DFT results

Q: What does PBEsol give for Sn4Pb (I4/m)?
A: The lowest optical phonon at the zone centre (negative if imaginary) is 50.30 cm⁻¹.